When Cu1 Mn1 (P4/mmm) is calculated with WC, the electronic density of states near the Fermi level (within about 0.4 eV) is 0.708 states/eV per atom and the largest atomic spin magnetic moment is 3.330 μ_B. We ran PET-MAD-S 1.6 (machine-learned potential) on Au1 F6 Rb1 (R-3m) (keeping the CsAuF6 lattice) and found that its wavenumber of the lowest-lying optical phonon at the Brillouin zone centre (negative if imaginary) is -58.55 cm⁻¹. We ran DFT (LDA) on Mo1 N1 Zr1 (P4/nmm) (+0.5% strain applied along the [110] axis) and found that its electronic density of states near the Fermi level (within about 0.2 eV) is 0.431 states/eV per atom. When Al4 Cu1 Si1 (R-3m) is calculated with PET-OMat-S (machine-learned potential), the wavenumber of the lowest-lying optical phonon at the Brillouin zone centre (negative if imaginary) is 88.78 cm⁻¹. When Be1 Cu2 Ge1 S1 Se3 (Cm) is calculated with PET-OMAD-S (machine-learned potential), the modulus of rigidity (Hill average) is 34.01 GPa, the Young's modulus E in the Hill approximation is 88.40 GPa, the max. Γ phonon freq. (computed cell) is 518.1 cm⁻¹, the energy relative to the composition-weighted average of BeCu2GeS4 and BeCu2GeSe4 in their I-42m forms is 3.302 meV/atom, the polycrystalline Poisson's ratio ν (Hill average) is 0.300 and the speed of sound (longitudinal, polycrystalline) is 4.785 km/s. When NbNiAg (P63/mmc) is calculated with MACE-MPA-0 (machine-learned potential) (remark: without LO-TO splitting), the top zone-centre optical mode is 221 cm⁻¹. We ran DFT-r2SCAN on Mg1 Na1 P1 (P-6m2) and found that its computed direct band gap is 1.434 eV. We ran SCAN on Cd5 S1 Se2 Te2 (P1) (remark: doubtful: it includes the strain energy of another functional's geometry) and found that its energy relative to the composition-weighted average of Cd5STe4 and Cd5SSe4 in their I-4 forms is 6.073 meV/atom. When Fe1 Nd1 Si3 (Fmm2) is calculated with BEEF-vdW, the electronic density of states near the Fermi level (within about 0.4 eV) is 0.987 states/eV per atom, the DOS spin polarization near EF is 46.75 % and the largest atomic spin magnetic moment is 3.019 μ_B. We ran DFT-r2SCAN on Be1 Hg2 Te4 Zn1 (R3m) (ε_biax = +2.4% in the (10-10) plane) and found that its E_strained − E_unstrained is 8.548 meV/atom and its mean in-plane normal stress in the tension-positive convention is 1.847 GPa. When Hf1 Hg1 S2 (P3m1) is calculated with WC (remark: doubtful: the gap is so narrow that the bands may be inverted), the average electron effective mass is 0.43 mₑ. We ran DFT-HSE06 on NbPtAl2 (P4/mmm) (-1.5% uniaxial strain along [001]) (remark: without LO-TO splitting) and found that its top zone-centre optical mode is 346 cm⁻¹. We ran DFT (LDA) on PbSnSeTe (Amm2) (+1% biaxial strain in the (010) plane) and found that its average volume per atom is 28.3 Å³/atom. When ZnInF6 (R-3) (+3.6% shear strain between [0001] and [1-100]) is calculated with DFT-HSE06, the electronic density of states near the Fermi level (within about 0.2 eV) is 0.373 states/eV per atom, the E_strained − E_unstrained is 1.685 meV/atom and the shear stress is 1.102 GPa. We ran DFT-PBEsol on Ca2 Ir1 N2 Rh1 (Pmmm) and found that its electronic density of states near the Fermi level (within about 0.4 eV) is 0.409 states/eV per atom. When Au1 Cu1 Hg1 Se4 Si1 (I-4) is calculated with DFT-r2SCAN (remark: doubtful: the cell and its end members may not have kept one structure), the energy relative to the composition-weighted average of Cu2HgSiSe4 and Au2HgSiSe4 in their I-42m forms is -1.417 meV/atom.